DFT results

formula; symmetry; functional; atomic volume [Å^3/atom]
MoFeP; Pnma; PBE; 12.1
SnN; Fm-3m; LDA; 13.9